Simulation summary

InBr in Pm-3m by WC -> average electron effective mass 0.16 m_e
beta-trigermanium tetranitride, +1.2% shear strain between [1-100] and [11-20] by HSE06 -> calculated minimum direct band gap 3.834 eV, strain energy per atom 0.441 meV per atom, shear stress τ 0.961 GPa
SnPb$_5$Te$_6$ in C2/m by WC -> hole effective mass m$_h$* harmonically averaged over directions 0.096 m_e
VNa$_3$Te$_4$ in I-43m by r2SCAN -> ΔE$_f$ -0.73 eV atom⁻¹
K4Cu2AsSb in Amm2 by rev-vdW-DF2 (remark: doubtful: it includes the strain energy of another functional's geometry) -> ΔE$_f$ -0.35 eV atom⁻¹
Al$_8$NbTi$_3$ in Cm by PBEsol -> atomic volume 15.7 Å³/atom
AgAu2Fe4 in Cmmm by PET-OMat-S (machine-learned potential) -> atomic volume 14.9 Å³/atom
SnSc$_3$N$_2$ in P6$_3$/mmc, at 6 GPa by MS0 (remark: doubtful) -> optical extinction coefficient at a wavelength of 589 nm 2.974
ordered Ga$_{0.125}$Al$_{0.875}$P$_{0.25}$As$_{0.75}$ in Pm by HSE06 -> mean distance d$_{avg}$ of the 4 nearest atoms from the Ga site 2.439 Å
CuCaO$_2$ in P2$_1$/m, at 2 GPa by r2SCAN -> atomic volume 12.2 Å³/atom
ordered HgAl$_{1.5}$Ga$_{0.5}$Te$_4$ in C2 by PBEsol -> ΔE$_f$ -0.33 eV atom⁻¹
PtNi6Ge in P-6m2, no spin by r2SCAN -> DOS within ~0.2 eV of E$_F$ 1.741 states/eV per atom, total energy minus that of the run with ferromagnetic starting moments 23.49 meV per Ni atom
Be2ZnSe2Te in I-4m2 by PBEsol -> atomic volume 20.4 Å³/atom
Zr4InSiC2 in P-6m2 by SevenNet-l3i5 (machine-learned potential) -> frequency of the lowest Γ-point optical mode (negative values denote imaginary frequencies) 65.14 cm-1
Mo$_8$Nb$_2$Ta in C2/m by HSE06 -> ΔE$_f$ -0.12 eV atom⁻¹
Ruddlesden-Popper CoLa$_2$O$_4$ in I4/mmm by r2SCAN -> net magnetization 0.36 μB/atom
B$_4$NPAs$_2$ in P-4m2 by N12-SX -> optical reflectivity at a wavelength of 589 nm 25.21 %, real refractive index (589 nm) 3.013, optical extinction coefficient at a wavelength of 589 nm 0.096, real refractive index (193 nm) 4.221, optical extinction coefficient at a wavelength of 193 nm 1.408
MnAc2O4 in I4/mmm by r²SCAN+SOC -> net magnetization 0.66 μB/atom
Al$_6$NiTi in C2, -0.8% uniaxial strain along [100] by HSEsol -> atomic volume 14.5 Å³/atom
ordered Hg$_{0.5}$Cd$_{0.5}$S$_{0.75}$Se$_{0.25}$ in P4/mmm by PBEsol -> atomic volume 20.8 Å³/atom
MnAu8Cu2 in C2/m, -0.75% biaxial strain in the (100) plane by PBEsol -> d$_{max}$ from Au to its first coordination shell 3.046 Å, ε$_⊥$ (normal to the (100) plane) 1.244 %
C$_{14}$H$_{18}$Ag$_2$Cl$_4$N$_2$ in C2/m, +3% biaxial strain in the (001) plane by r²SCAN+D3(BJ) (remark: doubtful) -> average electron effective mass 1.22 m_e
HfSc$_2$Ca$_3$O$_9$ in P-3m1 by MACE-MPA-0 (machine-learned potential) (remark: without LO-TO splitting) -> highest optical phonon frequency at Γ 770 cm-1
HfZrSbAs in P-3m1 by r2SCAN -> DOS within ~0.4 eV of E$_F$ 0.287 states/eV per atom, energy relative to the P-6m2 ordering 1.526 meV per atom
VPtS3Se in P3m1, spins ferromagnetic by LDA (remark: doubtful: it includes the strain energy of another functional's geometry) -> ΔE$_f$ -0.65 eV atom⁻¹
ordered Cs$_{1.5}$Na$_{1.5}$As in P3m1 by SG4 -> atomic volume 38.2 Å³/atom
CdI2-type iron dibromide, spins parallel by LDA -> DOS within ~0.4 eV of E$_F$ 0.927 states/eV per atom, spin polarization near the Fermi level -93.39 %, maximum atom-resolved spin moment 3.375 Bohr magnetons [experimental value: FeBr2 (P-3m1): ordered moment = 4.2 μB (for Fe, 4.2 K)]
SiN$_2$ in Pa-3 by HSE06+BSE -> refractive index at 589 nm including excitonic effects 2.334
kesterite ZnCu$_2$GeTe$_4$, at 4.5 GPa by PET-OMAD-S (machine-learned potential) -> atomic volume 24.9 Å³/atom
Ag$_3$CrSe$_4$ in P-43m by MACE-MPA-0 (machine-learned potential) -> B$_0$ 18 GPa
YAlGeO5 in Pbam, +1.5% biaxial strain in the (010) plane by vdW-DF2 -> calculated minimum direct band gap 4.019 eV
ZrCo2Al in P4/mmm, P4/mmm order with 33% unlike pairs by PBEsol+DMFT -> maximum dynamically screened moment of a d shell in the paramagnetic state 0.259 Bohr magnetons, maximum equal-time d-shell moment 1.416 Bohr magnetons, mass enhancement factor 1.492